crystal	symmetry	theory	R(450 nm) [%]	R(550 nm) [%]	R(633 nm) [%]	R(650 nm) [%]
MgNiIn	Pnma	r2SCAN	44	50	60	61
Zr2Rh4Ir2B	I4/mmm	r2SCAN	57	49	51	51